First-principles data

revPBE0 predicts that InAl$_2$GaBAs$_5$ (space group No. 8) (+2% (001) biaxial strain) has a calculated smallest direct gap of 2.068 eV.
HSE06 gives Y$_3$AgAl$_3$Si$_2$ (space group No. 189) a lowest optical phonon at the zone centre (negative if imaginary) of 105.4 cm⁻¹.